| Formula | Space group | System | Method | Remark | Result |
|---|---|---|---|---|---|
| Zr5CN4(010) | Immm | 9.1 Å thick film | HSE06 hybrid DFT | - | vacuum work function 2.12 eV |
| Al2ZnSc2 | P4/mbm | - | HSE06 hybrid DFT | - | density of states N(E) averaged over approximately EF ± 0.4 eV 0.370 states/eV per atom |
| La2Ag3CuSn4 | P-4m2 | neutral Sn-on-Ag antisite (4-fold site), 30-atom cell | r2SCAN meta-GGA | - | density of states N(E) averaged over approximately EF ± 0.4 eV 0.319 states/eV per atom |
| RbGeVCl6(11-20) | P312 | 9.8 Å thick film | r2SCAN meta-GGA | doubtful: the cell isn't fully relaxed | surface energy γ 0.11 J/m^2 |
| ordered YTa0.5Nb0.5Se4 | C2 | - | r2SCAN meta-GGA | - | average nearest-neighbor distance around Nb (CN = 6) 2.602 Å; average nearest-neighbor distance around Ta (CN = 6) 2.589 Å |
| Pd8Zn2As | Immm | (001) surface, 6.6 Å film | GGA-PBEsol | - | theoretical energy gap 0.00 eV |
| HgCd2S3 | P63mc | S_Hg⁰ defect, 36-atom simulation cell, with respect to the elemental phases | PET-OMat-S (machine-learned potential) | - | formation enthalpy 1.86 eV |
| BiSb5Te9 | P3m1 | Bi_Sb⁰ defect (site 1 of 5), supercell size: 45 atoms | r2SCAN+D3(BJ) | - | average outward displacement of the defect's nearest neighbors 0.057 Å; maximum displacement of a host atom from its unrelaxed position 0.084 Å |